Nb4C2PS (space group P-6m2) / DFT (r2SCAN) (remark: doubtful: two programs disagree under PBEsol) / heat of formation -0.9 eV/atom
potassium strontium zinc sulfide (K2SrZn2S4) (space group C2/m, monoclinic) / hybrid DFT (HSE06) / heat of formation -1.4 eV/atom
Ce2N2Se (space group P-3m1) / DFT-PBEsol / heat of formation -1.7 eV/atom
InAg2BS4 (space group I-4, tetragonal) / DFT-PBEsol / heat of formation -0.4 eV/atom
Ta-Al compound Ta5Al (space group Cmmm, orthorhombic) / DFT-PBEsol / heat of formation -0.1 eV/atom
NiSrSO6 (space group P312, trigonal) / RPA@r2SCAN / heat of formation -1.5 eV/atom
platinum copper boride (Pt2CuB) (space group Imma, orthorhombic) / r2SCAN+SOC (remark: doubtful: it includes the strain energy of another functional's geometry) / heat of formation 0.0 eV/atom
La3LuCo4Si4 (space group I4mm) / DFT-PBEsol (remark: doubtful: it relaxed to a cell whose proportions differ from the given one's by over 8%) / heat of formation -0.7 eV/atom
PbSb2O6-type strontium metaantimonate / DFT-PBEsol / heat of formation -1.9 eV/atom
tungsten molybdenum carbide (W4MoC5) (space group Amm2, orthorhombic) / DFT (r2SCAN) / heat of formation -0.2 eV/atom
Ba3Sb2O8 (space group R-3m) / DFT-PBEsol / heat of formation -2.2 eV/atom
Zr-Ta-Au compound ZrTaAu8 (space group Cmmm, orthorhombic) / DFT (r2SCAN) / heat of formation -0.2 eV/atom
Mn-In compound MnIn12 (space group Im-3, cubic) / SevenNet-l3i5 (machine-learned potential) / heat of formation 0.0 eV/atom
V2GaN (space group P63/mmc) / hybrid DFT (HSE06) (remark: doubtful: it includes the strain energy of another functional's geometry) / heat of formation -0.8 eV/atom
Pd-Al-Cd compound Pd9Al2Cd (space group P-3m1, trigonal) / hybrid DFT (HSE06) / heat of formation -0.6 eV/atom
Pb2SrO2Cl2 (space group C2/m, monoclinic) / DFT (r2SCAN) (remark: doubtful: it includes the strain energy of another functional's geometry) / heat of formation -1.9 eV/atom
Cu2SiS3 (space group Imm2, orthorhombic) / TM (remark: doubtful: it includes the strain energy of another functional's geometry) / heat of formation -0.4 eV/atom
In2Cu2Pt2TiZr (space group P-4m2, tetragonal) / SG4 / heat of formation -0.5 eV/atom
rubidium barium platinum oxide (Rb2BaPtO4) (space group I-4m2, tetragonal) / MACE-MPA-0 (machine-learned potential) / heat of formation -1.5 eV/atom
ZnSnN2 (space group R-3m) / DFT (r2SCAN) / heat of formation 0.2 eV/atom
Nb-Mo-Ru compound Nb3MoRu2 (space group Cmmm, orthorhombic) / revTPSS (remark: doubtful: it includes the strain energy of another functional's geometry) / heat of formation -0.2 eV/atom
InSrGeH (space group P3m1, trigonal) / DFT (LDA) (remark: doubtful: it includes the strain energy of another functional's geometry) / heat of formation -0.5 eV/atom
gallium orthotantalate (GaTaO4) (space group F-43m, cubic) / OFR2 / heat of formation -2.3 eV/atom
Co3NiF4Br4 (space group Cm) / rVV10 / heat of formation -1.2 eV/atom